Simulation summary

We ran PET-OMat-S (machine-learned potential) on Cu$_2$Ga$_3$NiSc$_2$Zr (#38) (remark: doubtful: it relaxed to a cell whose proportions differ from the given one's by over 8%) and found that its shear modulus (Hill average) is 47.22 GPa, its Young's modulus (Hill average) is 123.3 GPa, its highest zone-centre vibration of the computed cell is 238.0 cm⁻¹, its Poisson's ratio (Hill average) is 0.306, its longitudinal speed of sound in a polycrystal is 5.079 km/s and its transverse speed of sound in a polycrystal is 2.686 km/s.